Computed values

- InAlP₂ (space group I-42d): r2SCAN meta-GGA average Bader volume per In atom 20.9 Å3, average Bader volume per Al atom 6.4 Å3, average Bader volume per P atom 32.2 Å3
- Bi6MnSe10 (space group R-3m): r²SCAN+rVV10 average Bader volume per Bi atom 24.0 Å3, average Bader volume per Mn atom 13.3 Å3, average Bader volume per Se atom 31.7 Å3
- La₂Zn₁₅In₂ (space group R-3m): r2SCAN meta-GGA average Bader volume per La atom 22.4 Å3, average Bader volume per Zn atom 16.1 Å3, average Bader volume per In atom 20.5 Å3
- Sr₂CoCuSn₄ (space group Amm2): r2SCAN meta-GGA average Bader volume per Sr atom 20.2 Å3, average Bader volume per Co atom 18.1 Å3, average Bader volume per Cu atom 18.9 Å3, average Bader volume per Sn atom 31.2 Å3
- Cs₅As₂Br₁₂ (space group R-3m): r²SCAN+rVV10 average Bader volume per Cs atom 37.3 Å3, average Bader volume per As atom 15.2 Å3, average Bader volume per Br atom 37.1 Å3
- Fe₂RuBr₈ (space group C2/m): r²SCAN+U+rVV10 average Bader volume per Fe atom 12.4 Å3, average Bader volume per Ru atom 15.2 Å3, average Bader volume per Br atom 34.2 Å3
- Hf3Ru4P4 (space group Immm): r2SCAN meta-GGA average Bader volume per Hf atom 12.8 Å3, average Bader volume per Ru atom 15.4 Å3, average Bader volume per P atom 15.6 Å3
- KNaSe (space group Pnma): r²SCAN+rVV10 average Bader volume per K atom 22.6 Å3, average Bader volume per Na atom 10.3 Å3, average Bader volume per Se atom 49.3 Å3
- PbNi(SO4)2 (space group C2/m): r²SCAN+U average Bader volume per Pb atom 21.7 Å3, average Bader volume per Ni atom 8.7 Å3, average Bader volume per S atom 3.5 Å3, average Bader volume per O atom 14.6 Å3
- Cs₄PaO₄ (space group C2/m): r²SCAN+rVV10 average Bader volume per Cs atom 48.6 Å3, average Bader volume per Pa atom 16.8 Å3, average Bader volume per O atom 16.5 Å3
- Sr₃LaSi₈ (space group P-4m2): r2SCAN meta-GGA average Bader volume per Sr atom 18.6 Å3, average Bader volume per La atom 23.0 Å3, average Bader volume per Si atom 24.0 Å3
- LaNb2Ni9 (space group R-3m): r2SCAN meta-GGA average Bader volume per La atom 18.3 Å3, average Bader volume per Nb atom 14.4 Å3, average Bader volume per Ni atom 12.4 Å3
- La5Co2Ag (space group I4/mcm): r2SCAN meta-GGA average Bader volume per La atom 27.3 Å3, average Bader volume per Co atom 24.3 Å3, average Bader volume per Ag atom 34.7 Å3
- Co₈In (space group I4/mmm): r2SCAN meta-GGA average Bader volume per Co atom 11.4 Å3, average Bader volume per In atom 15.0 Å3
- CsNaSiF6 (space group P312): r2SCAN meta-GGA average Bader volume per Cs atom 37.4 Å3, average Bader volume per Na atom 8.5 Å3, average Bader volume per Si atom 2.3 Å3, average Bader volume per F atom 16.1 Å3
- BaRhSn (space group C2/m): r2SCAN meta-GGA average Bader volume per Ba atom 28.4 Å3, average Bader volume per Rh atom 25.0 Å3, average Bader volume per Sn atom 32.2 Å3
- LaYAgZn (space group P4mm): r2SCAN meta-GGA average Bader volume per La atom 25.5 Å3, average Bader volume per Y atom 17.4 Å3, average Bader volume per Ag atom 30.1 Å3, average Bader volume per Zn atom 27.3 Å3
- NbCo₄Ga (space group F-43m): r2SCAN meta-GGA average Bader volume per Nb atom 13.8 Å3, average Bader volume per Co atom 11.8 Å3, average Bader volume per Ga atom 13.8 Å3
- Pt3BiSbSe2 (space group C2/m): r2SCAN meta-GGA average Bader volume per Pt atom 20.8 Å3, average Bader volume per Bi atom 24.8 Å3, average Bader volume per Sb atom 20.5 Å3, average Bader volume per Se atom 23.6 Å3
- ThCuIn (space group F-43m): r2SCAN meta-GGA average Bader volume per Th atom 25.5 Å3, average Bader volume per Cu atom 19.9 Å3, average Bader volume per In atom 28.3 Å3
- BaMg₃(P₂O₇)₂ (space group P2₁/c): r2SCAN meta-GGA average Bader volume per Ba atom 23.8 Å3, average Bader volume per Mg atom 4.8 Å3, average Bader volume per P atom 2.8 Å3, average Bader volume per O atom 15.2 Å3
- LiMoO₂ (space group C2/m): r²SCAN+U average Bader volume per Li atom 3.1 Å3, average Bader volume per Mo atom 11.8 Å3, average Bader volume per O atom 12.8 Å3
- Ca₂MgPt₃Al₄ (space group P-4m2): r2SCAN meta-GGA average Bader volume per Ca atom 13.8 Å3, average Bader volume per Mg atom 6.6 Å3, average Bader volume per Pt atom 37.4 Å3, average Bader volume per Al atom 11.6 Å3
- Sr₃FeTiO₇ (space group I4mm): r²SCAN+U average Bader volume per Sr atom 15.9 Å3, average Bader volume per Fe atom 6.7 Å3, average Bader volume per Ti atom 6.6 Å3, average Bader volume per O atom 13.1 Å3